{"formula": "c-boron nitride", "case": "C–C complex (C_B–C_B), lowest-energy structure taken separately for each charge", "xc": "r²SCAN", "remark": "not checked against measurements", "minimum principal component of the elastic dipole tensor for q = 0 (positive = expansive) [eV]": -5.6, "P_2 (q = 0), elastic dipole tensor eigenvalue with P_1 ≤ P_2 ≤ P_3 (positive for expansion) [eV]": 12.1, "highest principal component of the elastic dipole tensor, P_max (charge state 0, positive for expansion of the host) [eV]": 12.4}
{"formula": "CaF2", "sg": "Fm-3m", "case": "vacancy of Ca next to interstitial F, in its lowest form at each charge", "xc": "r²SCAN", "remark": "the supercell may bias an open shell's anisotropy; not checked against measurements", "minimum principal component of the elastic dipole tensor for q = 0 (positive = expansive) [eV]": 1.8, "P_2 (q = 0), elastic dipole tensor eigenvalue with P_1 ≤ P_2 ≤ P_3 (positive for expansion) [eV]": 6.8, "highest principal component of the elastic dipole tensor, P_max (charge state 0, positive for expansion of the host) [eV]": 8.5}
{"formula": "HfO2", "sg": "Pca21", "case": "C on O's site next to Ta on Hf's site, in its lowest form at each charge", "xc": "DD-r²SCAN", "remark": "not checked against measurements", "lowest eigenvalue of the elastic dipole tensor in charge state -1, with the Fermi level at the VBM (positive for lattice expansion) [eV]": 1.4, "median eigenvalue of P_ij for q = -1 and E_F = E_v (positive = lattice expansion) [eV]": 5.4, "P_max(q = -1, E_F = E_VBM), largest eigenvalue of the elastic dipole tensor (positive = expansion) [eV]": 7.6}
{"formula": "bixbyite indium(III) oxide", "case": "Ti–N complex (Ti_In–N_O), lowest-energy structure taken separately for each charge", "xc": "r²SCAN", "remark": "not checked against measurements", "lowest eigenvalue of the elastic dipole tensor in charge state +2, with the Fermi level at the VBM (positive for lattice expansion) [eV]": -5.6, "median eigenvalue of P_ij for q = +2 and E_F = E_v (positive = lattice expansion) [eV]": -2.3, "P_max(q = +2, E_F = E_VBM), largest eigenvalue of the elastic dipole tensor (positive = expansion) [eV]": 0.4}
{"formula": "rutile germania", "sg": "P42/mnm, No. 136", "case": "Fe substituting for Ge, lowest-energy structure taken separately for each charge", "xc": "r²SCAN", "remark": "the supercell may bias an open shell's anisotropy; not checked against measurements", "minimum principal component of the elastic dipole tensor for q = 0 (positive = expansive) [eV]": -2.5, "P_2 (q = 0), elastic dipole tensor eigenvalue with P_1 ≤ P_2 ≤ P_3 (positive for expansion) [eV]": -2.5, "highest principal component of the elastic dipole tensor, P_max (charge state 0, positive for expansion of the host) [eV]": -0.7}
{"formula": "hafnon (hafnium orthosilicate)", "case": "N–B complex (N_O–B_Si), lowest-energy structure taken separately for each charge", "xc": "DD-r²SCAN", "remark": "the supercell may bias an open shell's anisotropy; not checked against measurements", "lowest eigenvalue of the elastic dipole tensor in charge state -1, with the Fermi level at the VBM (positive for lattice expansion) [eV]": -9.5, "median eigenvalue of P_ij for q = -1 and E_F = E_v (positive = lattice expansion) [eV]": -7.4, "P_max(q = -1, E_F = E_VBM), largest eigenvalue of the elastic dipole tensor (positive = expansion) [eV]": -2.4}
{"formula": "monoclinic ZrO2", "sg": "P21/c", "case": "Ca on Zr's site next to a vacancy of O, in its lowest form at each charge", "xc": "HSE06", "remark": "not checked against measurements", "lowest eigenvalue of the elastic dipole tensor in charge state -2, with the Fermi level at the VBM (positive for lattice expansion) [eV]": 3.0, "median eigenvalue of P_ij for q = -2 and E_F = E_v (positive = lattice expansion) [eV]": 6.3, "P_max(q = -2, E_F = E_VBM), largest eigenvalue of the elastic dipole tensor (positive = expansion) [eV]": 13.6}
{"formula": "β-gallium(III) oxide", "sg": "C2/m, No. 12", "case": "vacancy–Be complex (V_O–Be_Ga), lowest-energy structure taken separately for each charge", "xc": "DD-r²SCAN", "remark": "not checked against measurements", "lowest eigenvalue of the elastic dipole tensor in charge state +1, with the Fermi level at the VBM (positive for lattice expansion) [eV]": -9.7, "median eigenvalue of P_ij for q = +1 and E_F = E_v (positive = lattice expansion) [eV]": -7.1, "P_max(q = +1, E_F = E_VBM), largest eigenvalue of the elastic dipole tensor (positive = expansion) [eV]": 2.0}
{"formula": "C-type yttria", "case": "Si–Hf complex (Si_Y–Hf_Y), lowest-energy structure taken separately for each charge", "xc": "r²SCAN", "remark": "not checked against measurements", "minimum principal component of the elastic dipole tensor for q = 0 (positive = expansive) [eV]": -17.6, "P_2 (q = 0), elastic dipole tensor eigenvalue with P_1 ≤ P_2 ≤ P_3 (positive for expansion) [eV]": -11.7, "highest principal component of the elastic dipole tensor, P_max (charge state 0, positive for expansion of the host) [eV]": 0.5}
{"formula": "4H-SiC", "sg": "P63mc", "case": "interstitial C next to interstitial N, in its lowest form at each charge", "xc": "r²SCAN", "remark": "not checked against measurements", "lowest eigenvalue of the elastic dipole tensor in charge state -1, with the Fermi level at the VBM (positive for lattice expansion) [eV]": 12.1, "median eigenvalue of P_ij for q = -1 and E_F = E_v (positive = lattice expansion) [eV]": 19.1, "P_max(q = -1, E_F = E_VBM), largest eigenvalue of the elastic dipole tensor (positive = expansion) [eV]": 53.4}
{"formula": "cubic cadmium telluride", "case": "vacancy–vacancy complex (V_Te–V_Te), lowest-energy structure taken separately for each charge", "xc": "HSE06", "remark": "not checked against measurements", "lowest eigenvalue of the elastic dipole tensor in charge state +2, with the Fermi level at the VBM (positive for lattice expansion) [eV]": 4.9, "median eigenvalue of P_ij for q = +2 and E_F = E_v (positive = lattice expansion) [eV]": 7.1, "P_max(q = +2, E_F = E_VBM), largest eigenvalue of the elastic dipole tensor (positive = expansion) [eV]": 8.1}
{"formula": "cubic gallium(III) phosphide", "case": "Zn–Cd complex (Zn_Ga–Cd_Ga), lowest-energy structure taken separately for each charge", "xc": "HSE06", "remark": "not checked against measurements", "lowest eigenvalue of the elastic dipole tensor in charge state -1, with the Fermi level at the VBM (positive for lattice expansion) [eV]": 0.0, "median eigenvalue of P_ij for q = -1 and E_F = E_v (positive = lattice expansion) [eV]": 6.8, "P_max(q = -1, E_F = E_VBM), largest eigenvalue of the elastic dipole tensor (positive = expansion) [eV]": 7.4}